When Mg4HgS2Se3 in R3m is calculated with DFT (PBEsol), the electron effective mass is 0.13 m_0. When InGaAl4N6 in Cm is calculated with vdW-DF3-opt2, the electron effective mass is 0.24 m_0. When Li2TlAsSe4 in I-42m is calculated with DFT (r2SCAN), the electron effective mass is 1.48 m_0. We ran N12 on In2AlP2As in P3m1 and found that its electron effective mass is 0.10 m_0. We ran DFT-LDA on SnBeSeTe in P63mc (remark: doubtful: the gap is so narrow that the bands may be inverted) and found that its electron effective mass is 0.43 m_0. We ran mBEEF on KAgBr2 in P4/nmm and found that its electron effective mass is 0.34 m_0. When InAl4Sb5 in I-4m2 is calculated with DFT-LDA, the electron effective mass is 0.25 m_0. When TiGe2C3 in P63mc is calculated with DFT (PBEsol), the electron effective mass is 0.68 m_0. We ran DFT (PBEsol) on AgTlInAlF6 in F-43m and found that its electron effective mass is 0.53 m_0. When LiCa2NSe in P4/mmm is calculated with DFT (r2SCAN), the electron effective mass is 0.37 m_0. When YGaAl2N4 in Pmm2 is calculated with GAM, the electron effective mass is 0.28 m_0. When BaLaNO in R3m is calculated with DFT (PBEsol), the electron effective mass is 0.76 m_0. When In2Al2PSb3 in Pmm2 is calculated with DFT (PBEsol) (remark: doubtful), the electron effective mass is 0.05 m_0. When CsKHgO2 in I4mm is calculated with TASK, the electron effective mass is 1.21 m_0. When MgZn3O2S2 in C2 is calculated with rMS-RPBEl, the electron effective mass is 0.21 m_0. We ran optB86b-vdW on HgMg3Se4 in P-43m and found that its electron effective mass is 0.14 m_0.